compound  system  theory  remark  result
T-phase MgBr2 homobilayer with parallel AA stacking  site order: bottom to top, uppercase = anion  rev-vdW-DF2  not checked against measurements; sensitive to the choice of valence shells  interlayer spacing between the facing atomic planes 3.245 Å
bilayer of MoSiGeN4 (N-Si-N-Mo-N-Ge-N from the bottom) in AbBcBbA BaAcAaB stacking  site order: bottom to top, uppercase = anion  r2SCAN+rVV10  -  interlayer spacing between the facing atomic planes 2.839 Å; interlayer shear mode of rigid layers 23.4 cm-1; interlayer breathing mode of rigid layers 32.9 cm-1
a bilayer of GaSe-type In2SSe (S-In-In-Se from the bottom) in AbbA BaaB stacking  sites lettered from the bottom, anions in capitals  rev-vdW-DF2  not checked against measurements; sensitive to the choice of valence shells  interlayer spacing between the facing atomic planes 3.033 Å
bilayer of GaSe-type Ga2SSe (S-Ga-Ga-Se from the bottom) on HfS2 in AbC AccA stacking  stacking order: bottom → top, anions: uppercase, in-plane lattices: strained to match  LDA  not checked against measurements  interlayer spacing between the facing atomic planes 2.911 Å; electrostatic potential step (vacuum above minus below) 243.8 mV; interlayer shear mode of rigid layers 16.0 cm-1; interlayer breathing mode of rigid layers 31.8 cm-1
AbbA BaaB-stacked GaSe-type Ga2SeTe bilayer, upper layer Se-Ga-Ga-Te and lower layer Te-Ga-Ga-Se from the bottom  site order: bottom to top, uppercase = anion  rev-vdW-DF2  not checked against measurements; sensitive to the choice of valence shells  interlayer spacing between the facing atomic planes 3.205 Å
CdI2-type bilayer ZnI2, parallel layers, stacking AbC AbC  site order: bottom to top, uppercase = anion  rev-vdW-DF2  not checked against measurements; sensitive to the choice of valence shells  interlayer spacing between the facing atomic planes 3.493 Å
T-phase CdBr2 homobilayer with parallel AA stacking  site order: bottom to top, uppercase = anion  optB86b-vdW  not checked against measurements; sensitive to the choice of valence shells  interlayer spacing between the facing atomic planes 3.143 Å